Computed values

1. SnPtSe4, two-dimensional crystal, in-plane uniaxial ε = +2.4%, ⊥ shortest lattice translation: DFT-LDA valence band maximum below the vacuum level 5.56 eV
2. MoSe2, two-dimensional crystal: DFT (PBEsol) valence band maximum below the vacuum level 5.35 eV
3. GeSe2, two-dimensional crystal: DFT (PBEsol) valence band maximum below the vacuum level 4.74 eV
4. SnBiSbSe4, two-dimensional crystal: HSEsol (remark: doubtful) valence band maximum below the vacuum level 5.88 eV